According to r2SCAN+rVV10, SiMe2(NMe2)2 adsorbed on bare Cu(111) (molecularly adsorbed at 1.14 per nm²) has a min. d(N–Cu), adsorbate N to surface Cu of 2.32 Å, a largest change in Si–N bond distance upon adsorption of 0.057 Å, a largest change in C–N bond distance upon adsorption of 0.034 Å and a largest change in Si–C bond distance upon adsorption of -0.016 Å.